According to HSE06, CaPdGa2Ge in I4mm has an electronic density of states near the Fermi level (within about 0.2 eV) of 0.238 states/eV per atom.
At the r²SCAN level, rhombohedral Pb7Si in R3m shows a formation energy per atom of 0.3 eV/atom.
According to optB86b-vdW, Ba4PoTe3 in Pm-3m has an atomic volume of 43 Å³/atom.
According to HSEsol+SOC, cubic Ag7In in Fm-3m has an electronic density of states near the Fermi level (within about 0.2 eV) of 0.160 states/eV per atom.
At the TASK level, tetragonal MgZnTe2 in P-4m2 (+1.5% biaxial strain in the (100) plane, other dimensions held) shows a computed electronic band gap of 2.9 eV.
According to rMS-RPBEl, cubic HfPdAgIn in F-43m has a computed electronic band gap of 0.0 eV.
At the PET-MAD-S 1.6 (machine-learned potential) level, SrSnTe2 in R-3m shows a VRH shear modulus G of 22.82 GPa, an isotropic Young's modulus in the Voigt–Reuss–Hill (VRH) scheme of 56.85 GPa, an elastic constant C11 of 64.66 GPa, an elastic constant C12 of 17.57 GPa, an elastic constant C13 of 28.15 GPa and an elastic constant C33 of 58.58 GPa.
At the HSE06 level, orthorhombic cobalt monosilicide in Pnma shows an atomic volume of 11 Å³/atom.